DFT results

Formula	Space group	System	Theory	Remark	Result
amorphous Al2O3 with 7.2 OH per nm²	-	reaction WF6 → WF5* + F* at a full inhibitor layer of aniline (bound by aniline + OH* → C6H6N* + H2O; 4.5 per nm²), less one molecule per cell,, 1.11 nm² cell	rev-vdW-DF2//r²SCAN+rVV10	not checked against measurements; an unconfirmed saddle; one patch of a glass that a learned potential made; the slab has a lower form	ETS relative to the separated reactants 1.20 eV; ΔE‡ (from the adsorbed state) 1.72 eV; change in transition-state energy due to the inhibitor (inhibited − uninhibited, most favorable site on each) 2.29 eV
Ca₂MgPd₂	#71	-	TASK	not checked against measurements	resistivity–mean free path product for transport along a, constant-λ approximation 12.7 ×10⁻¹⁶ Ω m²; b-axis ρ₀λ figure of merit in the constant-mean-free-path approximation 13.2 ×10⁻¹⁶ Ω m²; ρ₀λ product along c (constant mean free path approximation) 17.6 ×10⁻¹⁶ Ω m²; orientation-averaged ρ₀λ figure of merit in the constant-mean-free-path approximation 14.2 ×10⁻¹⁶ Ω m²
interstitial O at the Σ5 (210)[001] symmetric tilt grain boundary in fluorite NiSi₂	-	one solute atom per 1.30 nm²	RPBE	not checked against measurements; the cut leaves faces that lie above the crystal's plain ones	ΔW_sep per solute atom (Rice-Wang), as-cleaved solute site, negative for embrittlement -0.45 eV
isolated neutral Co–Au atom pair	-	lowest electronic state found, the interaction energy over the bare nuclei's repulsion	scalar-relativistic r²SCAN	not checked against measurements; r2SCAN's free Co atom has a configuration that isn't the lowest in CCSD(T)	screening function φ(1.6 Å) 0.000452; screening function φ(1.8 Å) 9.08e-05; screening function φ(2 Å) -8.83e-05; screening function φ(2.2 Å) -0.000167
Mo(CH₃)Cl* → MoCl* + CH₃* on Mo(321)	-	-	rev-vdW-DF2	-	dTS(Mo-C), breaking bond 2.91 Å; magnitude of the imaginary frequency at the transition state in the rigid-slab approximation 128 cm⁻¹; net Bader charge on the adsorbate in the activated complex -0.94 e; ZPVE correction to the forward barrier height -0.01 eV
C54 TiSi2(001) with one surface Si vacancy per cell	-	157 Å² surface cell, with a the shortest axis and c the longest	r²SCAN + Boltzmann transport	this method missed its lab check on pure metals; the bare face reconstructs in this cell; includes a change of the whole surface's reconstruction	1 - p (0 for a specular surface) 0.466; dρ/d(1/t) per surface in the thick-film limit, averaged over transport directions 7.66 μΩ cm nm; (ρ_film − ρ0)·t/2 for a thick film with two identical surfaces, j ∥ [100] 8.04 μΩ cm nm; (ρ_film − ρ0)·t/2 for a thick film with two identical surfaces, j ∥ [010] 7.27 μΩ cm nm; diffuse scattering cross-section per defect, σ_diff 32.0 Å²; increase in ρt over the clean surface, normalized to 1 defect per nm² 5.25 μΩ cm nm
the gas-phase dissociative electron attachment e⁻ + SiMe2(NCO) → SiMe(NCO)⁻ + CH3	-	-	r²SCAN-D4//ωB97X-D3(BJ)	not checked against measurements	minimum energy thermochemically required for the reaction at 0 K 1.48 eV
amorphous oxide with a metal composition of In:Ga:Zn = 5:1:6	-	12 O atoms (those within 4 Å of the defect) at an O vacancy holding one H (charge +1; as H on metal; the missing O was bonded to 2 In and 2 Zn; nearest metals Zn at 1.9 Å, In at 2.0 Å, In at 2.2 Å, Zn at 2.4 Å and Zn at 3.0 Å)	r²SCAN	not checked against measurements; a learned potential made the glass; without the cell's charged background, about 0.2 eV higher per unit of positive charge	mean O 1s binding energy shift in the initial-state approximation, relative to the same atoms without the defect 0.12 eV
one Li atom on a free-standing 1H-WSe₂ sheet with a WSe3 vacancy complex cut from the top side, three Se neighbours of the missing W being absent	-	-	RPBE on r²SCAN+rVV10 geometries	not checked against measurements; leaving the opening costs more	Eb(top→bottom) through the sheet, referenced to the landing site 0.17 eV; permeation barrier through the sheet from the lower side, relative to the adsorption site where the atom lands 0.06 eV
amorphous In-Ga-Zn oxide (In:Ga:Zn = 3:1:2)	-	O atom (bonded to 3 In and 1 Zn; 3.92 Å from the defect) at interstitial H (charge +1; as a hydroxyl; nearest metals Zn at 2.3 Å, Zn at 2.5 Å, Zn at 2.5 Å, In at 2.6 Å and In at 2.7 Å)	LAK on r²SCAN geometries	such values missed their lab check; a learned potential made the glass	¹⁷O quadrupole coupling constant (C_Q) 2.17 MHz
Si0.5Ge0.5(100)-(2×1), with one Cl on each dimer atom	-	etch step (*Si)2GeCl2 + HCl(g) → (*Si)GeCl3 + *SiH (HCl breaking the Ge-Si back bond; once the site has reacted with 1 Cl2), at a site where one Ge atom starts bonded to Cl at 2.14, Cl at 2.24, Si at 2.37, Si at 2.46 Å, 1.22 nm² cell	transition-state theory on HSE06-D3(BJ)//r²SCAN+rVV10 with a CCSD(T) cluster correction	r2SCAN+rVV10 missed its lab check on barriers; includes the strain of a crowded layer; one random arrangement of the alloy	common logarithm of the reaction frequency per free site in s⁻¹ at 25 °C, gas supplied at 1 Torr -24.4; common logarithm of the reaction frequency per free site in s⁻¹ at 250 °C, gas supplied at 1 Torr -12.4; common logarithm of the reaction frequency per free site in s⁻¹ at 600 °C, gas supplied at 1 Torr -6.0; log10 k (k in s⁻¹) at 25 °C, starting from the adsorbed state -18.2; log10 k (k in s⁻¹) at 250 °C, starting from the adsorbed state -5.3
the aqueous cleavage of the Ga-Sb bond of GaCl2(H2O)-SbH2 (a cluster model of GaSb) by OH⁻	-	3 further explicit waters, etchant at 1 mol/L, hydrolysis	r²SCAN-D4/SMD//B3LYP-D4	this method missed its lab check; includes the metal's uptake of water; the metal may hold too few waters	free energy of the pre-reaction complex with respect to the isolated reactants at 25 °C -61.6 kJ/mol; G_rel of the TS (Ga–O formation + Ga–Sb scission + 2 H transfers, 25 °C, zero at isolated reactants) 93.6 kJ/mol; product-complex free energy at 25 °C, referenced to the free reactants -49.3 kJ/mol
low-density a-InGaZnO₄ (ρ = 5.53 g/cm³)	-	Zn atom (neighbours O at 1.92, 1.92, 1.92 and 2.27 Å; nearest metal Ga at 3.09 Å; 2.8 Å from the defect) at interstitial H (charge +1; as a hydroxyl; nearest metals In at 2.6 Å, In at 2.6 Å, Zn at 2.8 Å, Ga at 3.0 Å and Ga at 3.0 Å)	HSE06 ΔSCF on r²SCAN geometries	not checked against measurements; a learned potential made the glass; without the cell's charged background, about 0.2 eV higher per unit of positive charge	Zn 2p core-level binding energy shift relative to the Zn average in the defect-free film 0.46 eV
gas-phase reaction Mo(EtCp)2H2 + NH3 → Mo(EtCp)H2(NH2) + EtCpH	-	-	PBE0-D3(BJ)	not checked against measurements	ΔH_rxn at 298 K 219.2 kJ/mol; entropy change of the reaction at 298 K and 1 bar 71 J/(mol K)
wurtzite-structure AlN containing 25 at.% magnesium and 25 at.% hafnium relative to total cations	-	stress-free, one quasi-random Al24Mg12Hf12N48 cell, uniform polarization reversal through the layered hexagonal structure	HSE06 on r²SCAN+rVV10 geometries	not checked against measurements	polarization switching barrier 38.0 meV per formula unit
single indium adatom on suspended monolayer SnS₂ (1T polytype) without defects	-	where it lands	r²SCAN+rVV10	the spin state depends on the k-mesh	local magnetic moment on the In atom from Hirshfeld partitioning 0.06 Bohr magnetons; net spin moment 1 Bohr magnetons
antipolar Pbca phase of ZrO₂ with Be substituted on 9.38% of the cation sites and 4.69% of the O sites vacant for charge compensation	-	stress-free, one quasi-random Zr29Be3O61 cell	HSE06 on r²SCAN+rVV10 geometries	not checked against measurements	calculated band-gap energy (counting any defect levels) 5.25 eV
the aqueous cleavage of the Ge-O bond of Ge(OH)3-OH by HCl	-	3 further explicit waters, etchant at 1 mol/L, its parts already together, associative path	r²SCAN-D4/SMD//B3LYP-D4	this method missed its lab check; in ωB97M-V/SMD it lies below a neighboring minimum, so is no barrier from that side	Gibbs energy ΔG of transition state 2 (transfer of hydrogen) relative to the infinitely separated reactants at 25 °C 7.0 kJ/mol
reaction Ru(C6H6)(chd)* → Ru(C6H6)* + chd* on Ru(0001) precovered with 7.5 H per nm²	-	1.59 nm² cell, chd: 1,3-cyclohexadiene	optB88-vdW//rev-vdW-DF2	the same calculation in rev-vdW-DF2 missed its lab check on clean surfaces' barriers; only an estimate, as no saddle converged	intrinsic activation energy of the surface step, from the adsorbed reactant 3.23 eV; TS energy vs. gas-phase reactant 1.69 eV
4H-SiC	P63mc	Co on Si's site, 4H polytype, charge -2, spin 3/2, on the hexagonal site of Si, about C3v symmetry, nucleus: Si with 4 C at 1.83 to 1.90 Å, 3.07 Å from the atom with the most spin, mean of 3 alike	PBEsol on HSE06 geometries	the isotropic part lacks core polarization	isotropic hyperfine constant a(²⁹Si) -2.64 MHz; anisotropic ²⁹Si hyperfine constant b (A∥ = a + 2b) -0.34 MHz
gas-phase dissociative ionization e⁻ + AlH2Et → AlH2⁺ + C2H5 + 2 e⁻	-	-	r²SCAN-D4//ωB97X-D3(BJ)	not checked against measurements	minimum energy thermochemically required for the reaction at 0 K 10.22 eV
unimolecular decomposition of SiCl(NH₂)(g) to Si(NH₂)(g) and Cl(g)	-	-	B2GP-PLYP-D3(BJ)//ωB97X-D3(BJ)	not checked against measurements	bond dissociation energy at 0 K 4.45 eV
cubic diamond (C)	-	substitutional Rh (RhC), charge +1	r²SCAN	-	diagonal element of the isotropic on-site force-constant matrix of Rh 45.2 eV/Å²
ZrTiTe4	P2/m	r2SCAN structure, axes b < c < a	LAK + Boltzmann transport with a constant mean free path	the same calculation in r2SCAN missed its lab check; without dispersion, so weakly bound layers or chains may lie too far apart; so anisotropic that a polycrystal's value can lie far from the mean	direction-averaged ordinary low-field Hall coefficient RH at 295 K (negative for electrons) -37.5 ×10⁻¹⁰ m³/C